formula; space group; case; method; remark; formation energy [eV]
Ga2In3Sc3N8; Cm; neutral Ga on the In site (site 3 of 3), 48-atom cell, μi = μi(pure element); GGA-PBEsol; -; -0.72
Y6As5S; C2/m; neutral Y vacancy (site 2 of 2), 36-atom cell, μi = μi(pure element); r2SCAN meta-GGA; -; 4.86
Al4GaPt; Fddd; neutral interstitial Pt, 24-atom cell, μi = μi(pure element); DFT-LDA; doubtful: it includes the strain energy of another functional's geometry; -0.79
Zn2SeTe; P3m1; neutral Zn vacancy (site 4 of 8), 48-atom cell, μi = μi(pure element); BEEF-vdW; doubtful: it includes the strain energy of another functional's geometry; 2.91